Simulation summary

Calculations on C7H7BF3KO [Pca2_1, No. 29] with r2SCAN+rVV10 yield an energy above hull of 201 meV/atom, a cohesive energy of 5.00 eV/atom and a density of 1.64 g/cm³.